DFT results

amorphous InGaZnO4 (cooled at 270 K/ps), O atom (bonded to 3 In; 3.49 Å from the defect) at interstitial H (charge -1; as a hydroxyl; nearest metals Ga at 2.3 Å, Ga at 2.8 Å, In at 3.3 Å, In at 3.3 Å and In at 3.6 Å) by r²SCAN (remark: such values missed their lab check; a learned potential made the glass; metals trap two of the electrons, and in HSE06 such forms are almost never as stable as charge +1) => ¹⁷O C_Q 4.99 MHz, EFG tensor asymmetry 0.85